First-principles data

1. Fe₂Ir₅Ni₂ in C2/m: PET-OMat-S (machine-learned potential) (remark: not the ground state) Hill shear modulus 120.1 GPa, Young's modulus E in the Hill approximation 302.2 GPa, Poisson's ratio (Voigt–Reuss–Hill average) 0.258, longitudinal acoustic velocity (polycrystalline average) 4.720 km/s, polycrystalline transverse sound velocity 2.695 km/s, Debye temperature from elastic constants 376.5 K
2. Hf4InN in P2/m: PET-OMat-S (machine-learned potential) Hill shear modulus 61.36 GPa, Young's modulus E in the Hill approximation 158.1 GPa, Poisson's ratio (Voigt–Reuss–Hill average) 0.288
3. Pd₃Tl₂SeS in R3m: PET-OMAD-S (machine-learned potential) Hill shear modulus 20.86 GPa, Young's modulus E in the Hill approximation 56.40 GPa, ω_max(Γ) of the simulation cell 334.9 cm^-1, Pd₃Tl₂Se₂–Pd₃Tl₂S₂ mixing energy (R-3m endmembers as reference) 1.581 meV atom⁻¹, Poisson's ratio (Voigt–Reuss–Hill average) 0.352, longitudinal acoustic velocity (polycrystalline average) 3.012 km/s
4. Ni7PtAl4 in Pm: PET-OMat-S (machine-learned potential) Hill shear modulus 64.37 GPa, Young's modulus E in the Hill approximation 172.1 GPa, ω_max(Γ) of the simulation cell 364.8 cm^-1, Ni₂Al–Pt₂Al mixing energy (Pnma endmembers as reference) -2.307 meV atom⁻¹, Poisson's ratio (Voigt–Reuss–Hill average) 0.337, longitudinal acoustic velocity (polycrystalline average) 5.636 km/s
5. Ca₂H₃Br in P-3m1: DFT (PBEsol) Hill shear modulus 30.43 GPa, Young's modulus E in the Hill approximation 74.77 GPa, C11 92.78 GPa, C12 33.76 GPa, C13 18.69 GPa, C33 87.38 GPa
6. potassium tin tribromide in Cmcm: PET-OMAD-S (machine-learned potential) Hill shear modulus 6.85 GPa, Young's modulus E in the Hill approximation 18.32 GPa, Poisson's ratio (Voigt–Reuss–Hill average) 0.338, longitudinal acoustic velocity (polycrystalline average) 2.638 km/s, polycrystalline transverse sound velocity 1.306 km/s, Debye temperature from elastic constants 136.2 K
7. In₂Po₅ in C2/m: DFT-LDA Hill shear modulus 12.57 GPa, Young's modulus E in the Hill approximation 32.40 GPa, Poisson's ratio (Voigt–Reuss–Hill average) 0.289
8. La₃CoBi in I4/mcm: MACE-MPA-0 (machine-learned potential) (remark: doubtful) Hill shear modulus 17.06 GPa, Young's modulus E in the Hill approximation 45.28 GPa, C11 55.96 GPa, C12 37.50 GPa, C13 37.51 GPa, C33 55.98 GPa
9. BeHg₂S₃ in Cmc2₁: PET-OMat-S (machine-learned potential) Hill shear modulus 24.91 GPa, Young's modulus E in the Hill approximation 65.82 GPa, ω_max(Γ) of the simulation cell 502.1 cm^-1, Poisson's ratio (Voigt–Reuss–Hill average) 0.322, longitudinal acoustic velocity (polycrystalline average) 3.841 km/s, polycrystalline transverse sound velocity 1.970 km/s
10. Cd₄Hf₃SnO₁₂ in P-1: SevenNet-0 (machine-learned potential) Hill shear modulus 71.30 GPa, Young's modulus E in the Hill approximation 187.4 GPa, ω_max(Γ) of the simulation cell 734.5 cm^-1, CdSnO₃–CdHfO₃ mixing energy (Pnma endmembers as reference) -4.525 meV atom⁻¹, Poisson's ratio (Voigt–Reuss–Hill average) 0.314, longitudinal acoustic velocity (polycrystalline average) 5.577 km/s
11. SrPd₂Ga in P6₃/mmc: SevenNet-l3i5 (machine-learned potential) Hill shear modulus 20.41 GPa, Young's modulus E in the Hill approximation 55.07 GPa, C11 109.3 GPa, C12 63.93 GPa, C13 38.65 GPa, C33 71.26 GPa
12. Ni₅Al in Pmmn: MEAM (force field) (remark: doubtful: it relaxed to a cell whose proportions differ from the given one's by over 8%) Hill shear modulus 101.5 GPa, Young's modulus E in the Hill approximation 256.9 GPa, Poisson's ratio (Voigt–Reuss–Hill average) 0.265, longitudinal acoustic velocity (polycrystalline average) 6.346 km/s, polycrystalline transverse sound velocity 3.587 km/s, Debye temperature from elastic constants 530.2 K
13. SrCa₂Zn₂Si₂ in R-3m: MACE-MPA-0 (machine-learned potential) Hill shear modulus 24.21 GPa, Young's modulus E in the Hill approximation 59.67 GPa, C11 95.82 GPa, C12 20.34 GPa, C13 16.37 GPa, C33 51.62 GPa
14. CsKS in P4/nmm: PET-MAD-S 1.6+D3(BJ) (machine-learned potential) Hill shear modulus 8.55 GPa, Young's modulus E in the Hill approximation 22.22 GPa, C11 32.24 GPa, C12 6.67 GPa, C13 14.63 GPa, C33 31.52 GPa
15. TiNi2Si3 in I4/mmm: PET-OMat-S (machine-learned potential) Hill shear modulus 76.44 GPa, Young's modulus E in the Hill approximation 196.3 GPa, Poisson's ratio (Voigt–Reuss–Hill average) 0.284, longitudinal acoustic velocity (polycrystalline average) 7.051 km/s, polycrystalline transverse sound velocity 3.871 km/s, Debye temperature from elastic constants 539.1 K
16. CsRb₂Ag₃AsP in R3m: HSE06 hybrid DFT Hill shear modulus 9.86 GPa, Young's modulus E in the Hill approximation 25.75 GPa, CsRb₂Ag₃As₂–CsRb₂Ag₃P₂ mixing energy (R-3m endmembers as reference) 0.674 meV atom⁻¹, Poisson's ratio (Voigt–Reuss–Hill average) 0.306, longitudinal acoustic velocity (polycrystalline average) 2.677 km/s, polycrystalline transverse sound velocity 1.415 km/s
17. Cd8SeTe7 in R3m: PET-OMat-S (machine-learned potential) Hill shear modulus 13.09 GPa, Young's modulus E in the Hill approximation 34.97 GPa, C11 56.51 GPa, C12 26.57 GPa, C13 23.02 GPa, C33 60.68 GPa
18. PbSe in P63/mmc: DFT (PBEsol) Hill shear modulus 23.60 GPa, Young's modulus E in the Hill approximation 61.50 GPa, C11 66.45 GPa, C12 37.52 GPa, C13 42.99 GPa, C33 98.43 GPa; vs experiment: PbSe (clausthalite, Fm-3m): shear modulus = 25.9 GPa, Young's modulus = 66.9 GPa
19. SrCaPt₆Ga₄ in P6/mmm: r2SCAN meta-GGA Hill shear modulus 71.93 GPa, Young's modulus E in the Hill approximation 185.3 GPa, C11 236.2 GPa, C12 82.05 GPa, C13 100.1 GPa, C33 285.8 GPa
20. TaPtCu₄ in F-43m: HSE06 hybrid DFT Hill shear modulus 95.06 GPa, Young's modulus E in the Hill approximation 246.5 GPa, C11 333.5 GPa, C12 136.1 GPa, C44 92.71 GPa, Poisson's ratio (Voigt–Reuss–Hill average) 0.296
21. Cd₄Mg₃ZnS₂Te₆ in Cm: PET-OMat-S (machine-learned potential) Hill shear modulus 14.56 GPa, Young's modulus E in the Hill approximation 38.77 GPa, ω_max(Γ) of the simulation cell 273.1 cm^-1, Cd₂Zn₂STe₃–Cd₂Mg₂STe₃ mixing energy (P3m1 endmembers as reference) -19.15 meV atom⁻¹, Poisson's ratio (Voigt–Reuss–Hill average) 0.331, longitudinal acoustic velocity (polycrystalline average) 3.532 km/s
22. LaIrPtSi₂ in P4/nmm: PET-OMAD-S (machine-learned potential) Hill shear modulus 70.55 GPa, Young's modulus E in the Hill approximation 183.8 GPa, C11 241.8 GPa, C12 122.2 GPa, C13 113.5 GPa, C33 220.0 GPa
23. ScCu₂AlGa₂ in Cccm: PET-OMat-S (machine-learned potential) Hill shear modulus 55.67 GPa, Young's modulus E in the Hill approximation 139.9 GPa, ω_max(Γ) of the simulation cell 405.0 cm^-1, Poisson's ratio (Voigt–Reuss–Hill average) 0.257, longitudinal acoustic velocity (polycrystalline average) 5.361 km/s, polycrystalline transverse sound velocity 3.066 km/s
24. LiCuAl₂Se₄ in I-42m: DFT (PBEsol) Hill shear modulus 23.04 GPa, Young's modulus E in the Hill approximation 60.84 GPa, C11 76.55 GPa, C12 50.91 GPa, C13 44.55 GPa, C33 75.95 GPa
25. ZrTaC in C2/m: PET-MAD-S 1.6 (machine-learned potential) (remark: doubtful: the cell is unstable against strain in DFT) Hill shear modulus 90.54 GPa, Young's modulus E in the Hill approximation 229.8 GPa, Poisson's ratio (Voigt–Reuss–Hill average) 0.269, longitudinal acoustic velocity (polycrystalline average) 5.287 km/s, polycrystalline transverse sound velocity 2.972 km/s, Debye temperature from elastic constants 396.2 K
26. BaSr₂Zn in P4/mmm: MACE-MPA-0 (machine-learned potential) Hill shear modulus 10.35 GPa, Young's modulus E in the Hill approximation 25.97 GPa, C11 39.93 GPa, C12 4.72 GPa, C13 10.84 GPa, C33 27.14 GPa
27. AlSiCN in P3m1: MACE-MPA-0+D3(BJ) (machine-learned potential) Hill shear modulus 133.1 GPa, Young's modulus E in the Hill approximation 331.3 GPa, C11 418.5 GPa, C12 145.2 GPa, C13 78.38 GPa, C33 505.7 GPa
28. Ga2SeTe2 in Cm: r2SCAN meta-GGA Hill shear modulus 17.90 GPa, Young's modulus E in the Hill approximation 43.96 GPa, Poisson's ratio (Voigt–Reuss–Hill average) 0.228, longitudinal acoustic velocity (polycrystalline average) 3.123 km/s, polycrystalline transverse sound velocity 1.854 km/s, Debye temperature from elastic constants 196.3 K
29. Mn2Fe3Ni2 in C2/m: MEAM (force field) (remark: not the ground state) Hill shear modulus 54.74 GPa, Young's modulus E in the Hill approximation 147.6 GPa, Poisson's ratio (Voigt–Reuss–Hill average) 0.348, longitudinal acoustic velocity (polycrystalline average) 5.430 km/s, polycrystalline transverse sound velocity 2.623 km/s, Debye temperature from elastic constants 385.9 K
30. ordered Hf₀.₅Zr₀.₅O₂ in I4₁/a: DFT (PBEsol) Hill shear modulus 76.17 GPa, Young's modulus E in the Hill approximation 202.6 GPa, HfO₂–ZrO₂ mixing energy (P42/nmc endmembers as reference) 0.769 meV atom⁻¹, Poisson's ratio (Voigt–Reuss–Hill average) 0.330
31. ordered Rb₀.₅K₀.₅C in Pnma: DFT (PBEsol) Hill shear modulus 8.88 GPa, Young's modulus E in the Hill approximation 23.29 GPa, Poisson's ratio (Voigt–Reuss–Hill average) 0.311, longitudinal acoustic velocity (polycrystalline average) 3.596 km/s, polycrystalline transverse sound velocity 1.883 km/s
32. Pb₆SSe₃Te₂ in C2/m: DFT (PBEsol) Hill shear modulus 28.17 GPa, Young's modulus E in the Hill approximation 71.20 GPa, Poisson's ratio (Voigt–Reuss–Hill average) 0.264